Relaxed structures from a DFT study of Al on Ga's site near the interface of Al2O3 on GaN(0001)

They can include metastable forms and reference structures, such as a clean host or a free molecule. Learned potentials proposed many of the starting structures, and made any amorphous part.

A periodic cell (Al105Ga149H8N150O158), relaxed in HSE06:
570
Lattice="11.037 11.47 0 -11.92 11.47 0 -0.3313 -0.3754 23.6772" pbc="T T T"
N -3.617 5.5 0.044
N 0.793 10.09 0.04
N -4.059 16.97 0.044
N 0.352 21.56 0.04
N 2.525 4.007 0.08
N -0.524 4.788 0.127
N -3.179 13.929 0.118
N 8.3 13.929 0.118
N 2.083 15.476 0.08
N -0.965 16.257 0.127
N 0.336 1.69 0.199
N 4.747 6.269 0.173
N -4.516 8.557 0.155
N 6.961 8.557 0.154
N -7.575 9.367 0.188
N 3.904 9.367 0.188
N -5.381 11.645 0.239
N 6.097 11.645 0.239
N -0.105 13.16 0.199
N 4.305 17.738 0.173
N 1.683 7.065 0.259
N -1.434 7.835 0.292
N -2.323 10.891 0.282
N 9.155 10.891 0.282
N 1.241 18.535 0.258
N -1.875 19.304 0.292
Ga -8.934 10.63 0.744
Ga 2.545 10.63 0.744
Ga -6.761 12.956 0.676
Ga 4.717 12.956 0.677
Ga -9.762 13.667 0.705
Ga 1.717 13.666 0.706
Ga -4.566 15.211 0.676
Ga 6.913 15.211 0.676
Ga -1.003 3.012 0.774
Ga 1.225 5.246 0.804
Ga -1.902 6.006 0.804
Ga -4.923 6.753 0.773
Ga 3.48 7.577 0.823
Ga 0.341 8.36 0.835
Ga -5.811 9.831 0.829
Ga 5.667 9.83 0.83
Ga -0.513 11.339 0.8
Ga -1.444 14.481 0.775
Ga -7.61 15.942 0.753
Ga 3.869 15.942 0.753
Ga 0.783 16.715 0.804
Ga -2.343 17.476 0.803
Ga -5.365 18.223 0.773
Ga 3.039 19.047 0.821
Ga -0.101 19.829 0.836
Ga -0.955 22.809 0.8
Ga -2.794 9.086 0.885
Ga 8.684 9.086 0.884
Ga -3.619 12.202 0.855
Ga 7.859 12.203 0.854
N 2.112 2.206 2.675
N -0.976 2.976 2.725
N 4.306 4.494 2.715
N 1.228 5.268 2.747
N -4.948 6.791 2.733
N 6.53 6.791 2.733
N -8.938 10.626 2.709
N 2.54 10.626 2.709
N -0.525 11.377 2.742
N 10.953 11.378 2.742
N -6.735 12.916 2.667
N 4.742 12.916 2.668
N 1.671 13.675 2.677
N -1.417 14.445 2.726
N -4.524 15.202 2.677
N 6.954 15.202 2.677
N 3.865 15.964 2.715
N 0.786 16.736 2.746
N -1.866 6.019 2.755
N 3.436 7.567 2.76
N 0.353 8.334 2.77
N -2.755 9.095 2.809
N 8.722 9.094 2.808
N -5.831 9.858 2.765
N 5.646 9.858 2.766
N -3.631 12.164 2.781
N 7.847 12.165 2.78
N -2.307 17.488 2.754
N 2.995 19.037 2.758
N -0.088 19.804 2.77
Ga -8.488 12.41 3.344
Ga 2.99 12.408 3.347
Ga -6.28 14.689 3.333
Ga 5.198 14.689 3.334
Ga 0.354 1.701 3.361
Ga 2.548 3.98 3.363
Ga -0.537 4.753 3.389
Ga -3.638 5.502 3.361
Ga 4.762 6.277 3.359
Ga 1.671 7.048 3.398
Ga -1.419 7.807 3.393
Ga -4.522 8.571 3.405
Ga 6.956 8.572 3.406
Ga -7.61 9.361 3.373
Ga 3.867 9.362 3.376
Ga 0.796 10.116 3.402
Ga -2.297 10.887 3.402
Ga 9.179 10.886 3.4
Ga -5.412 11.659 3.369
Ga 6.066 11.659 3.369
Ga -0.088 13.169 3.363
Ga -3.194 13.958 3.372
Ga 8.285 13.958 3.372
Ga 2.107 15.449 3.363
Ga -0.978 16.223 3.389
Ga -4.08 16.972 3.361
Ga 4.321 17.746 3.359
Ga 1.231 18.517 3.395
Ga -1.862 19.276 3.391
Ga 0.354 21.586 3.403
N 0.348 1.694 5.319
N 2.539 3.986 5.322
N -0.535 4.75 5.342
N -3.629 5.518 5.313
N 4.759 6.292 5.313
N 1.662 7.046 5.347
N -1.413 7.81 5.344
N -4.512 8.589 5.348
N 6.965 8.589 5.349
N -7.612 9.358 5.324
N 3.864 9.36 5.328
N 0.785 10.107 5.343
N 9.185 10.882 5.347
N -5.401 11.653 5.318
N 6.077 11.653 5.318
N -8.496 12.408 5.304
N 2.982 12.404 5.308
N -0.094 13.16 5.322
N -3.18 13.941 5.328
N 8.299 13.941 5.328
N -6.277 14.696 5.295
N 5.201 14.695 5.295
N 2.098 15.454 5.321
N -0.977 16.219 5.343
N -4.071 16.988 5.313
N 4.318 17.761 5.313
N 1.223 18.513 5.343
N -1.858 19.278 5.341
N 0.343 21.577 5.347
N -2.29 10.883 5.351
Ga 4.315 4.501 5.927
Ga -6.733 12.919 5.949
Ga 4.744 12.918 5.949
Ga 3.873 15.97 5.927
Ga -0.087 -0.083 5.993
Ga 2.104 2.203 5.975
Ga -0.969 2.964 5.979
Ga 1.224 5.263 5.989
Ga -1.867 6.026 5.966
Ga -4.948 6.796 5.95
Ga 6.53 6.796 5.951
Ga -8.046 7.568 5.952
Ga 3.432 7.568 5.953
Ga 0.346 8.327 5.996
Ga -2.733 9.092 5.974
Ga 8.745 9.092 5.975
Ga -5.844 9.871 5.958
Ga 5.633 9.871 5.96
Ga -8.934 10.631 5.975
Ga 2.54 10.629 5.984
Ga -0.525 11.383 6.002
Ga -3.63 12.152 5.962
Ga 7.847 12.152 5.962
Ga 1.663 13.672 5.975
Ga -1.41 14.432 5.979
Ga -4.514 15.209 5.952
Ga 6.965 15.209 5.952
Ga 0.783 16.731 5.988
Ga -2.309 17.494 5.966
Ga -0.097 19.792 5.988
N 2.097 2.204 7.936
N -0.959 2.955 7.94
N -4.066 3.742 7.901
N 4.313 4.513 7.87
N -1.867 6.028 7.916
N -4.938 6.815 7.894
N 6.54 6.815 7.895
N -8.052 7.575 7.902
N 3.427 7.575 7.901
N -2.714 9.091 7.923
N -5.846 9.883 7.905
N 5.624 9.884 7.906
N -8.946 10.631 7.924
N 2.491 10.617 7.939
N -11.994 11.377 7.949
N -3.62 12.138 7.914
N 7.85 12.141 7.915
N -6.743 12.922 7.895
N 4.728 12.918 7.896
N 1.655 13.671 7.934
N -1.398 14.416 7.94
N -4.506 15.21 7.901
N 3.871 15.982 7.87
N -2.312 17.489 7.916
N -0.095 19.784 7.941
N -3.157 20.562 7.924
N 1.216 5.269 7.96
N 0.358 8.358 7.955
N -0.484 11.344 7.964
N 0.775 16.73 7.959
Ga -2.741 2.455 8.537
Ga 2.57 3.984 8.542
Ga -6.71 6.3 8.488
Ga 4.768 6.301 8.489
Ga -4.5 8.618 8.512
Ga 6.974 8.619 8.514
Ga -7.615 9.366 8.538
Ga 3.853 9.367 8.537
Ga -3.181 13.923 8.538
Ga -6.285 14.706 8.503
Ga 5.191 14.704 8.503
Ga 2.129 15.448 8.542
Ga 0.349 1.672 8.629
Ga -0.573 4.751 8.578
Ga -3.634 5.531 8.555
Ga 1.674 7.068 8.573
Ga -1.405 7.797 8.581
Ga -10.688 10.085 8.613
Al 0.791 10.085 8.6
Ga -2.274 10.878 8.574
Ga 9.194 10.881 8.576
Ga -5.405 11.673 8.552
Ga 6.068 11.674 8.554
Ga -8.497 12.404 8.583
Ga 2.974 12.395 8.58
Ga -0.089 13.13 8.626
Ga -1.014 16.215 8.578
Ga -4.077 16.999 8.556
Ga 1.235 18.526 8.574
Ga -1.855 19.258 8.583
N -6.696 6.321 10.411
N 4.784 6.321 10.412
N -4.489 8.669 10.444
N 6.989 8.671 10.445
N -6.288 14.728 10.428
N 5.189 14.727 10.428
N -2.737 2.46 10.473
N 2.6 3.98 10.504
N -3.663 5.536 10.517
N -1.407 7.756 10.535
N -7.625 9.378 10.478
N 3.853 9.378 10.477
N 0.805 10.02 10.518
N -2.259 10.887 10.52
N 9.219 10.888 10.524
N -5.431 11.721 10.499
N 6.046 11.722 10.501
N -8.521 12.4 10.538
N 2.957 12.399 10.535
N -3.179 13.929 10.473
N 2.159 15.449 10.503
N -4.106 17.006 10.518
N -1.849 19.225 10.537
N 0.346 1.639 10.626
N -0.602 4.747 10.552
N 1.7 7.032 10.557
N -10.674 10.02 10.578
N -0.095 13.107 10.623
N -1.044 16.215 10.552
N 1.257 18.5 10.559
Ga -4.087 3.721 11.047
Ga 1.223 5.221 11.002
Ga -4.528 15.191 11.048
Ga 0.782 16.688 11.003
Ga -1.004 2.933 11.14
Ga 4.377 4.559 11.071
Ga -4.965 6.873 11.065
Ga 6.513 6.874 11.067
Ga -7.987 7.589 11.081
Ga 3.492 7.589 11.081
Ga -2.704 9.111 11.086
Ga 8.774 9.111 11.088
Ga -5.846 9.925 11.057
Ga 5.63 9.926 11.059
Ga -1.445 14.4 11.14
Ga 3.935 16.028 11.07
Ga 2.124 2.219 11.204
Ga 0.342 8.247 11.237
Ga -8.939 10.617 11.207
Ga 2.532 10.614 11.192
Ga -3.636 12.145 11.164
Ga 7.84 12.147 11.165
Ga -6.77 12.994 11.162
Ga 4.705 12.994 11.163
Ga 1.682 13.687 11.199
Ga -1.943 6.025 11.268
Ga -11.987 11.272 11.294
Ga -0.502 11.265 11.275
Ga -2.386 17.493 11.27
Ga -0.102 19.708 11.251
H -3.596 12.11 12.704
H 7.882 12.113 12.704
O 1.093 5.035 12.833
O -4.889 7.392 12.829
O 6.59 7.396 12.83
O 0.652 16.503 12.835
O -7.59 7.511 12.882
O 3.889 7.512 12.881
O -2.399 8.964 12.915
O -6.145 9.997 12.873
O 5.33 10.001 12.874
O -7.116 13.407 12.934
O 4.352 13.408 12.937
O -4.605 14.846 12.871
O 6.871 14.843 12.87
O -7.16 16.247 12.92
O 4.318 16.246 12.919
O -2.839 20.436 12.918
O 1.838 2.466 13.044
O 1.397 13.933 13.039
O -1.087 3.01 13.077
O -2.444 6.139 13.131
O -0.236 10.702 13.073
O -8.918 10.841 13.095
O 2.554 10.837 13.082
O -1.526 14.478 13.078
O -2.885 17.61 13.132
O -0.682 22.181 13.092
O 0.23 7.858 13.152
O -0.213 19.325 13.162
Al -3.332 7.677 13.658
Al -6.321 14.776 13.742
Al 5.158 14.775 13.742
Al -3.773 19.149 13.659
Al 0.506 3.596 13.786
Al -6.178 8.385 13.801
Al 5.299 8.39 13.801
Al 0.069 15.06 13.786
Al -2.759 2.906 13.883
Al 4.032 6.079 13.912
Al 0.836 6.384 13.933
Al -7.309 10.892 13.936
Al 4.16 10.898 13.936
Al -3.198 14.377 13.882
Al 3.591 17.547 13.912
Al 0.395 17.849 13.939
Al -0.903 9.206 14.056
Al -1.345 20.678 14.064
Al -10.347 11.139 14.309
Al 1.13 11.135 14.296
Al -9.089 13.874 14.533
Al 2.4 13.867 14.521
O -3.267 12.806 14.747
O 8.213 12.804 14.748
O -0.291 5.241 14.824
O 2.43 6.204 14.753
O -4.506 8.623 14.846
O 6.971 8.626 14.848
O -0.731 16.707 14.828
O 1.99 17.672 14.755
Al -2.142 5.742 14.911
Al -2.583 17.213 14.912
O -7.22 9.422 14.972
O 4.252 9.425 14.97
O -6.392 11.943 15.009
O 5.09 11.942 15.007
O -7.802 15.053 15.003
O 3.68 15.051 15.001
O -6.391 6.867 15.054
O 5.086 6.87 15.054
O -1.835 7.627 15.1
O -2.279 19.097 15.103
O 0.417 0.785 15.175
O -2.508 4.026 15.176
O 0.708 9.627 15.229
O -2.031 10.252 15.203
O 9.447 10.251 15.211
O -8.883 12.223 15.226
O 2.604 12.214 15.212
O -0.024 12.253 15.164
O -5.267 14.45 15.222
O 6.215 14.448 15.22
O -2.951 15.496 15.177
O 0.268 21.098 15.235
O 1.345 3.149 15.357
Al -1.775 11.977 15.36
Al 9.703 11.976 15.366
O 0.914 14.611 15.352
Al -4.899 12.645 15.582
Al 6.582 12.643 15.583
O -3.951 5.946 15.662
O -4.395 17.417 15.663
Al -3.507 9.64 15.929
Al 7.969 9.641 15.933
Al -4.974 7.328 16.119
Al 6.503 7.329 16.119
Al -4.016 4.224 16.287
Al -4.458 15.694 16.287
Al 2.422 6.491 16.503
O -4.218 11.093 16.543
O 7.261 11.094 16.546
Al -7.422 12.312 16.497
Al 4.06 12.31 16.495
Al 1.982 17.961 16.504
Al 0.623 1.975 16.636
Al -0.16 5.067 16.627
Al 0.185 13.445 16.629
Al -0.602 16.541 16.63
Al -7.407 9.158 16.66
Al 4.069 9.159 16.658
Al -7.575 15.426 16.73
Al 3.903 15.425 16.728
O -1.152 1.449 16.836
O -8.891 8.217 16.84
O 2.584 8.218 16.838
O -1.589 12.921 16.829
O 0.749 6.496 16.893
Al 0.973 9.095 16.884
O 0.307 17.972 16.891
Al 0.532 20.56 16.888
O -1.748 5.827 16.958
Al -1.862 7.61 17.018
O -2.191 17.298 16.959
Al -2.306 19.08 17.021
O -3.507 8.281 17.076
O 7.969 8.281 17.078
O -5.769 12.901 17.198
O 5.71 12.903 17.198
O -6.15 8.055 17.349
O 5.326 8.056 17.348
O -8.102 13.835 17.294
O 3.376 13.832 17.29
O 3.231 5.215 17.411
O -0.713 8.9 17.435
O -5.999 15.985 17.372
O 5.479 15.984 17.37
O 2.789 16.683 17.411
O -1.155 20.369 17.438
O -0.01 3.559 17.509
O -7.503 10.753 17.459
O 3.976 10.753 17.458
O -0.446 15.03 17.505
O -2.972 3.822 17.77
O -3.412 15.291 17.77
Al -1.918 2.46 18.025
Al -2.357 13.928 18.02
Al -4.77 11.828 18.064
Al 6.708 11.83 18.067
O -10.421 12.867 18.123
O 1.059 12.864 18.117
O -9.931 9.852 18.473
O 1.547 9.853 18.471
Al -2.417 5.358 18.696
O -3.421 12.65 18.744
O 8.054 12.652 18.75
Al -2.859 16.827 18.697
O -1.784 7.218 18.998
Al -8.618 13.796 18.982
Al 2.862 13.794 18.978
O -2.226 18.687 19
Al -6.411 7.683 19.064
Al 5.066 7.684 19.064
Al -1.207 9.309 19.116
Al -1.649 20.779 19.118
O -5.572 10.796 19.245
O 5.905 10.796 19.246
Al -10.392 11.449 19.206
Al 1.087 11.45 19.203
Al -6.03 16.111 19.199
Al 5.449 16.111 19.197
O -0.635 11.025 19.313
O -1.076 22.494 19.315
Al 0.307 3.471 19.384
O 2.133 3.681 19.354
Al 2.927 5.324 19.375
O -6.832 6.015 19.417
O 4.646 6.016 19.418
O -7.738 8.816 19.424
O 3.739 8.816 19.423
O -2.797 10.12 19.369
O 8.681 10.121 19.369
Al -7.391 10.654 19.356
Al 4.087 10.654 19.355
Al -0.133 14.941 19.381
O 1.693 15.148 19.353
O -1.213 16.431 19.447
Al 2.486 16.792 19.375
O -0.922 2.202 19.503
O -0.774 4.961 19.451
O 1.67 6.646 19.461
O -1.362 13.671 19.498
O 1.229 18.115 19.46
O -8.531 12.074 19.6
O 2.947 12.074 19.599
O -3.944 5.203 19.707
Al 1.935 8.45 19.651
Al -2.063 11.976 19.681
Al 9.415 11.975 19.683
O -7.114 14.75 19.68
O 4.365 14.749 19.677
O -4.385 16.672 19.708
Al 1.495 19.919 19.652
Al -0.202 6.667 19.815
Al -0.644 18.137 19.815
O -4.991 8.104 19.945
O 6.486 8.104 19.945
Al -4.369 9.692 19.873
Al 7.108 9.693 19.873
O 0.107 8.503 20.081
O -0.334 19.971 20.082
O -10.341 11.189 21.138
O 1.136 11.19 21.137
O 0.535 3.629 21.312
O 3.047 5.137 21.304
O -7.506 10.623 21.322
O 3.971 10.623 21.322
O 0.094 15.099 21.311
O 2.606 16.606 21.303
O -2.606 12.103 21.413
O 8.872 12.103 21.414
O -5.188 13.574 21.355
O 6.29 13.573 21.355
O -9.445 8.653 21.471
O 2.033 8.654 21.47
O 5.362 16.249 21.538
O -6.117 16.25 21.538
O -2.517 3.86 21.591
O -0.703 6.319 21.557
O -4.239 9.759 21.641
O 7.239 9.759 21.641
O -8.519 13.756 21.55
O 2.961 13.756 21.551
Al -6.682 14.421 21.563
Al 4.796 14.42 21.563
O -2.958 15.33 21.591
O -1.146 17.787 21.556
Al -3.878 5.131 21.654
O -3.463 6.923 21.729
O -6.654 7.644 21.749
O 4.824 7.645 21.749
O -1.452 9.264 21.747
Al -8.759 11.927 21.677
Al 2.719 11.927 21.677
Al -4.32 16.602 21.654
O -3.905 18.393 21.729
O -1.894 20.733 21.746
Al 0.473 9.595 21.768
Al 0.032 21.065 21.768
Al 2.234 3.646 21.866
Al -0.872 4.522 21.92
Al -4.851 8.071 21.893
Al 6.626 8.071 21.893
Al -3.576 13.609 21.909
Al 7.902 13.609 21.909
Al 1.793 15.115 21.866
Al -1.313 15.99 21.921
Al 4.476 5.899 21.989
Al -7.82 9.006 22.009
Al 3.658 9.007 22.01
Al 4.034 17.368 21.988
Al -1.854 7.527 22.144
Al -2.715 10.479 22.141
Al 8.763 10.478 22.141
Al -2.296 18.996 22.144
H -0.017 1.295 22.857
H 1.349 6.717 22.918
H -5.675 11.239 22.897
H 5.802 11.238 22.898
H -0.458 12.765 22.857
H 0.906 18.186 22.917
N -8.828 11.984 23.654
N 2.65 11.984 23.654
N -6.662 14.339 23.657
N 4.816 14.338 23.657
